Calculated properties

[rev-vdW-DF2 with spin-orbit coupling] monolayer PtS2 on a polar monolayer of α-In2Se3-type Al2Te3, 2×2 on √3×√3 cells, rotated by 30°, the polar layer strained to fit, the polar layer's dipole away from PtS2, which lies on its sixfold side (remark: not checked against measurements): valence band maximum relative to the vacuum above (at 0.40 of the way from Γ to K in the supercell's folded zone) = -5.868 eV, VBM weight on layer 1 from the bottom = 96 %, VBM weight on layer 2 from the bottom = 4 %, conduction band minimum relative to the vacuum above (at 0.25 of the way from M to K in the supercell's folded zone) = -5.107 eV, share of the CBM partial charge density in layer 1 from the bottom = 86 %, share of the CBM partial charge density in layer 2 from the bottom = 14 %
[r2SCAN+rVV10] surface-hydroxylated α-Al₂O₃(0001) with bridge-bonded OH at an areal density of 15.3 nm⁻², band of the skeletal bend at C bonded to O and Ru (mixed with the skeletal bend at C bonded to three C and Ru; skeletal bend at Ru bonded to six C and O; the 3rd highest in wavenumber of 3 such; one mode per cell) at the reacting site after the step Ru(dmbd)(CO)3 → Ru(dmbd)(CO)2* + CO (dmbd = 2,3-dimethylbutadiene), cell area 1.4 nm² (remark: not checked against measurements; the product may have lower forms; less sure, as it couples to atoms that were held): absolute IR intensity A per cell (E-field perpendicular to the surface) = 0.0 km/mol
[binary-encounter-Bethe (BEB) theory on G0W0 levels//ωB97X-D3(BJ)] gaseous InMe(Me-amd), name: (N,N'-dimethylacetamidinato)(methyl)indium (remark: this method missed its lab check): peak total electron-impact ionisation cross-section = 24.3 Å²
[r2SCAN with a full core hole] amorphous In-Ga oxide (In:Ga = 1:5), O atom (neighbours Ga at 1.86 Å (which has 5 O), Ga at 1.87 Å (4 O), Ga at 1.90 Å (5 O); 3.82 Å from the defect) at an O vacancy (charge 0; the missing O was bonded to 3 Ga; nearest metals Ga at 1.5 Å, Ga at 1.8 Å, Ga at 2.1 Å, Ga at 3.2 Å and Ga at 3.5 Å), 1 eV broadening, energy scale calibrated to ZnO's measured peak (remark: not checked against measurements; a learned potential made the glass): O K-edge XAS peak cross-section (1st of 5 peaks) = 1.03 Mb, O K-edge XAS intensity at the top of peak 2 of 5 (as a cross section) = 0.95 Mb, absolute height of the 3rd of 5 oxygen K-edge absorption peaks = 0.98 Mb, peak absorption cross section σ_peak at the oxygen K edge (4th peak out of 5) = 0.89 Mb, peak absorption cross section σ_peak at the oxygen K edge (5th peak out of 5) = 0.33 Mb
[r2SCAN] amorphous In-Ga oxide (In:Ga = 2:1), O atom (bonded to 2 In and 1 Ga; to 3 In and 1 Ga without the defect; 2.71 Å from the defect) at an O vacancy holding one H (charge +1; as H on metal; the missing O was bonded to 2 In and 1 Ga; nearest metals In at 1.9 Å, Ga at 2.0 Å, In at 2.5 Å, In at 3.4 Å and In at 3.4 Å) (remark: such values missed their lab check; a learned potential made the glass): electric quadrupole coupling constant C_Q of the O-17 nucleus = 5.26 MHz, EFG asymmetry parameter η = 0.03
[LAK on r2SCAN geometries] a-GaZnO (Ga:Zn = 2:1), Zn atom (bonded to 4 O; 3.52 Å from the defect) at an O vacancy (charge +2; the missing O was bonded to 2 Ga and 2 Zn; nearest metals Ga at 2.1 Å, Zn at 2.2 Å, Ga at 2.4 Å, Ga at 3.5 Å and Zn at 3.5 Å) (remark: such values missed their lab check; a learned potential made the glass; includes a lasting rearrangement of the glass): ⁶⁷Zn NMR quadrupolar coupling parameter C_Q = 25.5 MHz
[PBEsol on r2SCAN geometries] PtAl2 (Fm-3m), Zn migration by the vacancy mechanism, on Al's site, paired with a vacancy of Al, rich limits set by the pure elements or spontaneous vacancies, ignoring other compounds (remark: the same calculation in r2SCAN missed its lab check; diffusion in real samples may be far faster): Pt-rich activation energy for diffusion via equilibrium vacancies = 2.12 eV, Al-rich activation energy for diffusion via equilibrium vacancies = 3.42 eV
[ωB97M-V//ωB97X-D3(BJ)] gas-phase reaction of Ru(CH₂CHCH₂)₂ with SiH₂Cl₂ giving the oxidative-addition product Ru(CH₂CHCH₂)₂(SiH₂Cl)Cl: Eckart tunnelling correction κ for the highest-energy TS at 100 °C = 1, Eckart tunnelling correction κ for the highest-energy TS at 200 °C = 1, Eckart tunnelling correction κ for the highest-energy TS at 300 °C = 1, Eckart tunnelling correction κ for the highest-energy TS at 400 °C = 1
[r2SCAN+rVV10] a Ge dangling bond (backed by three Ge) near the interface of Al2O3 on Ge(001), 0.6 Å into the Ge from interface 2, the lower (001) face of Ge against Al2O3, total charge 0, reaction: Ge• + HCl → Ge-Cl + H (remark: one path at one site in one model; not checked against measurements): total-energy change from separated reactants to separated products = 1.60 eV
[PBEsol on rescaled r2SCAN geometries] Ru (P63/mmc), Cu-N pair (Cu on Ru's site and interstitial N), 96-site supercell (remark: not checked against measurements; only an order of magnitude, with no vibrational entropy): log10 of the equilibrium association constant K = [XY]/([X][Y]) in dilute solution at 100 °C (pair and free-solute concentrations per host atom) = 4.8, log10 of the equilibrium association constant K = [XY]/([X][Y]) in dilute solution at 400 °C (pair and free-solute concentrations per host atom) = 3.1
[r2SCAN] Ta₂N (P3̄m1), free-standing 1.02 nm diameter [0001] nanowire, 30 atoms/cell, cell formula Ta₂₀N₁₀, 300 K, I ∥ wire axis (remark: not checked against measurements; magnetic here, unlike the bulk, perhaps spuriously; functionals differ widely on its moments): ballistic-limit conductance (chemical potential shift Δμ = -0.2 eV) = 3.37 G₀, ballistic-limit conductance (chemical potential shift Δμ = -0.1 eV) = 3.39 G₀, ballistic-limit conductance (chemical potential shift Δμ = +0.1 eV) = 3.20 G₀, ballistic-limit conductance (chemical potential shift Δμ = +0.2 eV) = 3.61 G₀
[r2SCAN] a-InZnO (In:Zn = 5:1), O atom (of a hydroxyl; neighbours Zn at 2.09 Å (which has 4 O), In at 2.19 Å (5 O), In at 2.28 Å (5 O); H at 1.016 Å; 1.02 Å from the defect) at interstitial H (charge -1; as a hydroxyl; nearest metals Zn at 2.5 Å, In at 2.7 Å, In at 2.9 Å, In at 2.9 Å and In at 3.1 Å) (remark: not checked against measurements; a learned potential made the glass; it may ionize in a larger cell; metals trap two of the electrons, and in HSE06 such forms are almost never as stable as charge +1; includes a lasting rearrangement of the glass; without the cell's charged background, about 0.2 eV higher per unit of positive charge; with the core hole its sign may differ): O 1s BE shift (initial state only) vs. mean O BE of the defect-free film = 0.71 eV, change in the atom's initial-state O 1s binding energy on introducing the defect = 0.22 eV
[LDA on r2SCAN+rVV10 geometries] freestanding anatase (I41/amd) TiO₂ (101) slab with 6 cation layers, 2×1 in-plane supercell, bare slab, 1 Al replacing Ti plus 1 F replacing O in a 39 Å² cell, dopants in the topmost cation layer (remark: not checked against measurements): solution energy (taking up corundum and HF and giving off rutile TiO2 and H2O) = -0.525 eV per Al, vacuum-level offset of the doped film minus that of the undoped film (dopant-side face relative to the opposite face) = 0.07 eV
[binary-encounter-Bethe (BEB) theory on Hartree-Fock orbitals with an ωB97M-V threshold] gaseous MnCp(CO)2(NCMe), name: (acetonitrile)dicarbonyl(cyclopentadienyl)manganese (remark: not checked against measurements): peak total electron-impact ionisation cross-section = 25.8 Å², energy of the electron-impact ionisation cross-section maximum = 86 eV
[r2SCAN on HSE06 geometries] wurtzite ZnO (P6₃mc), Pd incorporated on the Zn sublattice, charge 0, spin 1, about Cs symmetry, nucleus: Zn with 4 O at 1.97 to 1.98 Å, 3.2 Å from the atom with the most spin (remark: the isotropic part lacks core polarization): isotropic hyperfine coupling constant of ⁶⁷Zn = -2.54 MHz, ⁶⁷Zn anisotropic hyperfine constant b (A∥ = a + 2b) = -0.24 MHz
[HSE06 on r2SCAN+rVV10 geometries] rock-salt AlN co-doped with 12.5 at.% Li and 25 at.% Hf (cation basis), zero external stress, random alloy modelled by one Al₃₀Hf₁₂Li₆N₄₈ SQS (remark: not checked against measurements): ΔE_v relative to wurtzite (anion alignment) = -0.02 eV, CBM offset from the wurtzite phase with alignment at the anions = -0.77 eV
[B3LYP-D4/C-PCM] the second transition state in the aqueous cleavage of the Si-C bond of Si(OH)3-CH2Si(OH)3 (a cluster model of SiC or SiCO) by HF, 3 further explicit waters, etchant at 1 mol/L, associative path; at this point: Si-C breaks and 3 H transfers: length of the Si–C bond to the leaving group = 2.873 Å, imaginary frequency magnitude = 218 cm^-1
[PBEsol] a single Co adatom on Rh(111) under 1.5% of biaxial tension: nearest-neighbor Rh distance at the saddle point of the minimum-barrier hop = 2.27 Å, Δz from the clean surface's topmost atom, at the saddle point of the hop with the lowest activation energy = 1.71 Å, q_Bader(TS), lowest-barrier hop = 0.30 e, abs(m_s) of the adatom from Hirshfeld partitioning, saddle point of the lowest-barrier hop = 2.17 Bohr magnetons
[r2SCAN] wurtzite GaN (P6₃mc), Ca incorporated on the Ga sublattice complexed with a F interstitial, charge -1, C1 symmetry, local vibrational mode: the 2nd highest of 9, mostly of atoms other than the defect's F (remark: may lie within the host's longitudinal optical band): mode kinetic energy fraction on N at 2.33 Å from the defect's F = 0.78, fraction of the mode's kinetic energy localized on the defect's F atom = 0.06
[LAK on r2SCAN geometries] amorphous oxide with a metal composition of In:Ga:Zn = 3:1:1, O atom (bonded to 2 In and 1 Ga; 3.96 Å from the defect) at an O vacancy with one H 2.9 Å away (charge -1; as H on metal; the missing O was bonded to 2 In, 1 Ga and 1 Zn; the metals nearest to the vacant site are In at 1.4 Å, Ga at 1.7 Å, In at 2.5 Å, Zn at 2.5 Å and In at 3.6 Å) (remark: such values missed their lab check; a learned potential made the glass; metals trap two of the electrons, and in HSE06 such forms are almost never as stable as charge +1): electric quadrupole coupling constant C_Q of the O-17 nucleus = 4.82 MHz
[HISS] an O vacancy near the interface of SiO2 on the polar faces of 4H-SiC, 3.1 Å into the amorphous SiO2 from interface 1, the Si face, (0001), of 4H-SiC against SiO2, total charge 0, reaction: Si-Si + NH3 → Si-NH2 + H-Si (remark: one path at one site in one model; the bonds that change differ from those named; an end point may not be fully relaxed; the reactants have a lower arrangement; not checked against measurements): activation energy of the forward reaction = 1.15 eV
[optB88-vdW on rev-vdW-DF2 geometries] (111) face of bare silver, ordered monolayer of the sulfonic acid C18H38O3S (R-SO3H → RSO3* + ½ H2, R = octadecyl), surface density 3.97 molecules per nm², 2 in each cell (remark: not checked against measurements): average reaction energy per adsorbate (uncoated surface and gas as reference, negative = favourable) = -2.94 eV
[rev-vdW-DF2] (111) face of bare nickel, ordered monolayer of the thiol C10H5F17S (R-SH → RS* + ½ H2, R = 1H,1H,2H,2H-perfluorodecyl), surface density 3.21 molecules per nm², 1 in each cell: number of gauche dihedrals in the tail chains = 0 per cell, average number of bonds to the surface = 3 per molecule, average distance from the adsorbate's S to the surface Ni atoms it is bonded to = 2.31 Å
[r2SCAN+rVV10] a shorted capacitor of polar (Pca21) Hf0.5Zr0.5O2 (111) between Rh(111) electrodes, 6 cation planes thick, ordered alloy, fcc Rh strained to fit the film, abrupt single-domain model, polarization counted from cubic fluorite, with 1/2 O removed for each outermost cation at its top interface, polarized away from the top interface (remark: not checked against measurements): change in conduction band offset at the top electrode relative to the stoichiometric interface = -0.27 eV
[r2SCAN+rVV10] 4H-SiC(112̄0) with all other surface sites terminated by H, reaction CH3Cl(g) → CH3* + Cl* (dissociative adsorption; CH3 goes to the C atom and Cl to the Si atom) at two bonded surface atoms (bare Si and bare C), 1.07 nm² supercell: C–C separation in the transition state (bond formed in the reaction) = 3.25 Å, TS bond length of the new Cl-Si bond = 2.22 Å, TS bond length of the scissile C-Cl bond = 2.27 Å, lower limit of the transition-state imaginary vibrational frequency = 1003 cm^-1
[r2SCAN] WC (P6̄m2), free-standing 0.97 nm diameter [10-10] nanowire, wire stoichiometry W₁₈C₁₈, 36 atoms in the 1D unit cell (remark: magnetic here, unlike the bulk, perhaps spuriously; functionals differ widely on its moments; another spin state competes): largest local magnetic moment on any atom = 0.16 Bohr magnetons, algebraically smallest magnetic moment on any atom (largest moment defined as positive) = -0.11 Bohr magnetons, summed site magnetic moments Σm_i per 36-atom cell = 0.17 Bohr magnetons
[HSE06 ΔSCF on r2SCAN+rVV10 geometries] α-cristobalite SiO2(101) with 4.9 single silanols per nm², O atom (in a molecule with no bond to the surface; bonded to C and Pd; one of 4 alike) of intact adsorbed Pd(acac)2, coverage 0.61 per nm² (remark: its lab check passed, but had no case like this): BE(O 1s) relative to E_vac of the surface prior to adsorption (single-line experimental calibration) = 537.85 eV, O 1s CLS relative to the substrate component = -0.10 eV
[ωB97M-V//ωB97X-D3(BJ)] post-reaction complex for the gas-phase ligand metathesis W(CH₃)₆ + AlCl₃ → W(CH₃)₅Cl + Al(CH₃)Cl₂, calculated as a singlet (remark: not checked against measurements): H − H(separated reactants) at 298 K = -113.9 kJ/mol
[r2SCAN] amorphous oxide with a metal composition of In:Ga:Zn = 2:3:1, Ga atom (bonded to 4 O; to 5 O without the defect; 2.43 Å from the defect) at an O vacancy holding one H (charge +1; as H on metal; the missing O was bonded to 2 In and 2 Ga; nearest metals In at 2.1 Å, Ga at 2.2 Å, Ga at 2.4 Å, In at 2.5 Å and Zn at 2.9 Å) (remark: not checked against measurements; a learned potential made the glass; without the cell's charged background, about 0.2 eV higher per unit of positive charge; with the core hole its sign may differ): Ga 1s BE shift (initial state only) vs. mean Ga BE of the defect-free film = -0.05 eV, change in the atom's initial-state Ga 1s binding energy on introducing the defect = -0.17 eV
[binary-encounter-Bethe (BEB) theory on G0W0 levels//ωB97X-D3(BJ)] gaseous tBuF, name: tert-butyl fluoride (remark: not checked against measurements): Maxwellian-averaged ionization rate coefficient at an electron temperature of 2 eV = 1e-16 m³/s, Maxwellian-averaged ionization rate coefficient at an electron temperature of 3 eV = 1.2e-15 m³/s, Maxwellian-averaged ionization rate coefficient at an electron temperature of 5 eV = 1.1e-14 m³/s, Maxwellian-averaged ionization rate coefficient at an electron temperature of 10 eV = 7e-14 m³/s
[r2SCAN+rVV10] adsorbed HBr on a bare monoclinic ZrO₂ (001) surface, coverage 0.93 per nm², reacted: split into Br (on Zr) and H (on O), 1 Br-H bond opened (remark: the surface is metastable, as it has a lower form): shortest Br-Zr bond length between adsorbate and surface = 2.61 Å, shortest H-O bond length between adsorbate and surface = 0.96 Å, shortest H-bond distance r(H···Br), surface O-H donor = 2.52 Å
[rev-vdW-DF2] a single Bi adatom on θ-TaN(0001), with a full layer of NH in the places of the next N (remark: the same calculation in r2SCAN+rVV10 missed its lab check on metal adatoms; it has partly or wholly broken a bond of the surface; an idealized termination): adsorption energy relative to the free atom (negative = bound) = -1.016 eV